DFT results

Mg3Zn3GeO8 in C2/m, No. 12; GGA-PBEsol; static dielectric constant ε_0: 13.2
BaCaPd4Zn4 in Cmmm, No. 65; SOGGA11; volume: 21.3 Å³/atom